DFT results

Compound  Space group  System  Theory  DOS within ~0.4 eV of E_F [states/eV per atom]  DOS spin polarization near E_F [%]  Total magnetic moment per cell [μB]  Highest spin moment of any atom [μB]
monoclinic Fe3CoPd2Ni6  Pm  gallium-on-iron substitution (GaFe) (next to 9 Ni and 3 Pd), substitution level 1/6  EV93  0.737  -53.04  26.43  3.017